Task: estimate the PBEsol (partly with r2SCAN force constants) + T-matrix and Boltzmann transport result for interstitial Zn in diamond cubic Si in Fd-3m (charge +1, 1 unpaired electron, no free-carrier scattering) (remark: the same calculation in r2SCAN missed its lab check on dopants that give free carriers; leaves out scattering by the defect's spin or reorientation).
Answer: threshold defect concentration (10% decrease in lattice thermal conductivity κ_lat, 300 K) 4.2e+18 cm⁻³ and threshold defect concentration (50% decrease in lattice thermal conductivity κ_lat, 300 K) 9.7e+19 cm⁻³